DFT results

## Ti3MoC4 (space group R-3m)
MACE-MPA-0 (machine-learned potential) results
bulk modulus B: 295 GPa